Calculated properties

With r2SCAN+rVV10, we obtain for a neutral iron vacancy (V_Fe) in CaFe₄Al₈ (I4/mmm, No. 139) (26-atom cell) a density of states within about 0.4 eV of the Fermi level of 0.469 states/eV per atom, a spin polarisation near the Fermi level of -33.58 %, a net spin moment of the cell of 13.88 μB and a largest spin moment on one atom of 2.299 μB.
With PBEsol, we obtain for Ta2NiSi2 (C2/m) a density of states within about 0.4 eV of the Fermi level of 0.291 states/eV per atom, a shear modulus (Hill average) of 139.1 GPa, a Young's modulus (Hill average) of 347.4 GPa, a Poisson's ratio (Hill average) of 0.249, a longitudinal speed of sound in a polycrystal of 6.031 km/s and a transverse speed of sound in a polycrystal of 3.485 km/s.